crystal, symmetry, functional, average bond length from Ba to its 16 closest atoms [Å]
ordered Ba0.25Sr0.75PtNi, "Pmm2, #25", r²SCAN, 3.226
ordered Ba0.5Sr0.5Ag2GeSi, "Amm2, #38", r²SCAN, 3.455
ordered Ba0.5Sr0.5Zn0.5Cd1.5AlSi, "P1, #1", r²SCAN, 3.530